Q: What does hybrid DFT (HSE06) give for Np in P4/nmm (+1% biaxial strain in the (001) plane)?
A: The calculated energy band gap is 0.00 eV.
In experiments on unstrained Np (β, P4/nmm), the band gap is 0 eV (metallic, no gap).